Q: What does r2SCAN+rVV10 give for the reaction O-Al(NMe2)2* + H2O → O-Al(NMe2)(OH)* + HNMe2 (co-reactant's ligand exchange; following O-H* + Al(NMe2)3 → O-Al(NMe2)2* + HNMe2; the grafted Al is bonded to one O and one OH of the surface) on hydroxylated α-Al2O3(0001), with 15.3 bridging OH per nm² (1.37 nm² cell)?
A: The outward dipole moment change Δμ per cell after the reaction step, relative to the surface before it, excluding any gas-phase product is -0.09 e Å.

Q: What does DFT-HSE06 give for a C atom occupying an O lattice site complexed with a W atom occupying a Hf lattice site in baddeleyite-type hafnium(IV) oxide (ground-state structure at each charge state q) (remark: not checked against measurements)?
A: The ΔV_rel (q = -2, EF = EV) is 4.7 Å^3 and the relaxation volume for q = -2, EF at the CBM is 4.6 Å^3.